Compound  Space group  Method  Short-range HFX fraction αSR (tuned) [%]  Spread of the WF selected for tuning [Å²]
stannite-type CuZn2InSe4  -  an optimally tuned hybrid (PBE-based)  32.3  2.84
ordered ZnSn0.5Si0.5P2  I-4  an optimally tuned hybrid (PBE-based)  22.7  3.23
TlVO3  Pbcm  an optimally tuned hybrid (PBE-based)  54.3  2.34
Cs2ZnSnTe4  I-42m  an optimally tuned hybrid (PBE-based)  34.4  3.35
AsSe2  C2  an optimally tuned hybrid (PBE-based)  27.2  2.42
Sr3Hf2O7  Ccce  an optimally tuned hybrid (PBE-based)  26.7  1.27
ScMoO4  C2/m  an optimally tuned hybrid (PBE-based)  19.3  4.75
AgPS  Pnma  an optimally tuned hybrid (PBE-based)  25.8  2.28
ordered Cd0.5Zn0.5Te  I-42d  an optimally tuned hybrid (PBE-based)  34.3  3.55
Cd3In2Se6  R3  an optimally tuned hybrid (PBE-based)  34.5  2.84
Na4Sn3S8  C2/c  an optimally tuned hybrid (PBE-based)  35.5  2.07
ZnBeSi2N4  I-4  an optimally tuned hybrid (PBE-based)  26.8  1.35